Computed values

Crystal & Symmetry & Case & Functional & Remark & Result \\
\hline
zinc-blende SiGe & - & Cu on the Si site (Cu$_\text{Si}$), an ordered alloy, charge 0, spin 1/2, about Cs symmetry, nucleus: Cu with 4 Ge at 2.33 to 2.39 Å, part of the defect, 2.39 Å from the atom with the most spin & hybrid DFT (HSE06) & not the lowest state that a search found; not HSE06's ground state; probably depends on the cell's size; a mean over unlike nuclei or directions; sensitive to the k-mesh & net spin on the atom (in its Voronoi cell) 0.160 electrons; net s spin on the atom (in its PAW sphere) -0.002 electrons; net p spin on the atom (in its PAW sphere) 0.028 electrons; net d spin on the atom (in its PAW sphere) 0.051 electrons \\
diamond cubic Si & Fd-3m & B on Si's site next to interstitial Mn, charge 0, spin 2, about Cs symmetry, nucleus: Si with 4 Si at 2.35 to 2.42 Å and 1 Mn at 2.81 Å, 2.81 Å from the atom with the most spin, mean of 2 alike & PBEsol on HSE06 geometries & - & net spin on the atom (in its Voronoi cell) 0.013 electrons \\
m-hafnium(IV) oxide & - & Mo in an interstitial position (Mo$_\text{i}$), charge -1, spin 1/2, about C1 symmetry, nucleus: Hf with 7 O at 2.03 to 2.26 Å, 3.59 Å from the atom with the most spin & hybrid DFT (HSE06) & - & net spin on the atom (in its Voronoi cell) 0.005 electrons; net d spin on the atom (in its PAW sphere) 0.004 electrons \\
InGaZnO4 & P2/m & Sn on In's site next to Zn on Ga's site, Ga and Zn ordered in rows, charge +1, spin 1/2, on the In site with 6 O at a mean 2.19 Å, about Cs symmetry, nucleus: Sn with 6 O at 2.07 to 2.11 Å, part of the defect, 5.81 Å from the atom with the most spin & DD-PBE0 on HSE06 geometries & - & net spin on the atom (in its Voronoi cell) 0.000 electrons \\
tetragonal rutile tin(IV) oxide & - & Al-vacancy pair (Al$_\text{Sn}$–v$_\text{O}$), charge +2, spin 1/2, about Cs symmetry, nucleus: Sn with 6 O at 2.02 to 2.24 Å, 2.24 Å from the atom with the most spin & hybrid DFT (HSE06) & - & net spin on the atom (in its Voronoi cell) -0.006 electrons; net s spin on the atom (in its PAW sphere) -0.003 electrons; net p spin on the atom (in its PAW sphere) -0.005 electrons; net d spin on the atom (in its PAW sphere) -0.003 electrons; net f spin on the atom (in its PAW sphere) 0.001 electrons \\
4H-carborundum & - & N-H pair (N$_\text{C}$–H$_\text{i}$), 4H polytype, charge +1, spin 1/2, on the quasi-cubic site of C, about Cs symmetry, nucleus: Si with 4 C at 1.88 to 1.89 Å, 3.99 Å from the atom with the most spin & PBEsol on HSE06 geometries & this charge is never the stable one & net spin on the atom (in its Voronoi cell) 0.014 electrons \\
β-trisilicon tetranitride & - & Si self-interstitial (Si$_\text{i}$), charge -1, spin 1/2, about Cs symmetry, nucleus: Si with 1 N at 2.08 Å and 1 Si at 2.28 Å, part of the defect and with the most spin & PBEsol on HSE06 geometries & - & net spin on the atom (in its Voronoi cell) 0.606 electrons \\
α-quartz silicon(IV) oxide & - & Nb on the Si site (Nb$_\text{Si}$), charge 0, spin 1/2, about C2 symmetry, nucleus: Si with 4 O at 1.60 to 1.62 Å, 3.22 Å from the atom with the most spin, mean of 2 alike & PBEsol on HSE06 geometries & - & net spin on the atom (in its Voronoi cell) 0.003 electrons \\
rutile titanium(IV) oxide & - & Fe on the Ti site (Fe$_\text{Ti}$), charge 0, spin 2, about D2h symmetry, nucleus: Fe with 6 O at 1.87 to 2.06 Å, part of the defect and with the most spin & hybrid DFT (HSE06) & - & net spin on the atom (in its Voronoi cell) 3.601 electrons; net s spin on the atom (in its PAW sphere) 0.020 electrons; net p spin on the atom (in its PAW sphere) 0.025 electrons; net d spin on the atom (in its PAW sphere) 3.534 electrons \\
HfZrO4 & Pc & Si on Hf's site, polar orthorhombic phase, Hf and Zr in alternate (001) planes, charge -1, spin 1/2, about C1 symmetry, nucleus: Si with 3 O at 1.67 to 1.70 Å, part of the defect and with the most spin & DD-PBE0 on HSE06 geometries & - & net spin on the atom (in its Voronoi cell) 0.596 electrons \\
germanium & - & lattice vacancy (v$_\text{Ge}$), at the measured lattice, charge -2, spin 1, about C3v symmetry, nucleus: Ge with 4 Ge at 2.45 to 2.47 Å, 4.27 Å from the atom with the most spin, mean of 6 alike & DD-PBE0 on HSE06 geometries & the ground state is unsure; probably depends on the cell's size; sensitive to the k-mesh & net spin on the atom (in its Voronoi cell) 0.033 electrons \\
rutile germanium(IV) oxide & - & Cu on the Ge site (Cu$_\text{Ge}$), charge -1, spin 1, about D2h symmetry, nucleus: Cu with 6 O at 1.94 to 1.96 Å, part of the defect and with the most spin & r2SCAN on HSE06 geometries & - & net spin on the atom (in its Voronoi cell) 1.074 electrons \\
monoclinic zirconium(IV) oxide & - & Cl on the O site (Cl$_\text{O}$), charge 0, spin 1/2, on the O site with 3 Zr at a mean 2.09 Å, about C1 symmetry, nucleus: Zr with 7 O at 2.03 to 2.32 Å, 4.02 Å from the atom with the most spin & r2SCAN on HSE06 geometries & - & net spin on the atom (in its Voronoi cell) 0.029 electrons \\